Crystal	Symmetry	Case	Functional	Formation energy [eV/atom]
chalcopyrite CuBSe2	I-42d	-	r2SCANh	-0.23
hexagonal MoRu3	P-6m2, no. 187	-	revTPSS	0.05
orthorhombic Y3Ni2GaAl8	Immm, no. 71	non-spin-polarized	DFT (r2SCAN)	-0.56
hexagonal K6MgO4	P6_3mc, no. 186	-	r2SCAN+rVV10	-1.56